With ωB97M-V//r2SCAN+rVV10, we obtain for the reaction [C2F3O2]* + HfCp(NMe2)3 → NMe2* + [C2F3O2]Hf(C5H5)(NMe2)2 (HfCp(NMe2)3 = (cyclopentadienyl)tris(dimethylamido)hafnium) at a full inhibitor layer of CF3COOH (bound by CF3COOH + OH* → C2O2F3* + H2O; 3.4 per nm²), less one molecule per cell, on amorphous SiO2 with 4.1 OH per nm² (1.45 nm² cell) (remark: not checked against measurements; one patch of a glass that a learned potential made; the slab has a lower form) a transition-state energy (relative to the separated reactants) of 0.52 eV, an activation barrier (from the adsorbed state) of 1.42 eV, a reaction energy (from the separated reactants to the adsorbed products) of -1.58 eV and a reaction energy (from the separated reactants to the separated products) of -0.83 eV.
With rev-vdW-DF2//r2SCAN+rVV10, we obtain for the reaction MoO2Cl2 → MoO2Cl* + Cl* at a full inhibitor layer of iodoethane (bound by EtI → C2H5* + I*; 1.7 per nm²), less one molecule per cell, on clean TiN(100) surface (1.78 nm² periodic slab model) (remark: not checked against measurements; its electronic state is in doubt) a reaction energy (from the separated reactants to the adsorbed products) of -2.89 eV.